Computed values

* Pd2PTe3 [P-3m1]: DFT (PBEsol) ΔH_f -0.24 eV atom⁻¹
* orthorhombic Mg₈PdAu₂ [No. 71]: PET-OMat-S (machine-learned potential) ΔH_f -0.42 eV atom⁻¹
* tetragonal ordered MgS₀.₅Te₀.₅ [No. 122]: BLYP ΔH_f -1.32 eV atom⁻¹
* monoclinic La₄PdPS₂ [No. 10]: MS1 ΔH_f -1.69 eV atom⁻¹
* cubic Al₄P₃N [No. 221]: PET-OMAD-S (machine-learned potential) ΔH_f -0.23 eV atom⁻¹
* monoclinic InAl₅Sb₂As₄ [No. 6]: TPSS (remark: doubtful: it includes the strain energy of another functional's geometry) ΔH_f -0.29 eV atom⁻¹
* LaGa2Ge2 [P-3m1]: BEEF-vdW (remark: doubtful: it includes the strain energy of another functional's geometry) ΔH_f -0.41 eV atom⁻¹
* orthorhombic W₂AlGe₃ [No. 38]: PET-OMAD-S (machine-learned potential) ΔH_f -0.06 eV atom⁻¹
* monoclinic TaMoSe₃Te [No. 8], 2D slab, 1 layer: MACE-MPA-0 (machine-learned potential) (remark: doubtful: it includes the strain energy of another functional's geometry) ΔH_f -0.65 eV atom⁻¹
* tetragonal TiNb₂Mn₃ [No. 123]: r2SCAN meta-GGA (remark: doubtful: it includes the strain energy of another functional's geometry) ΔH_f -0.03 eV atom⁻¹
* rhombohedral SrEuCa₁₂ [No. 148]: r2SCAN meta-GGA ΔH_f 0.01 eV atom⁻¹
* LaIrGe [P213]: vdW-DF2 (remark: doubtful: it includes the strain energy of another functional's geometry) ΔH_f -0.75 eV atom⁻¹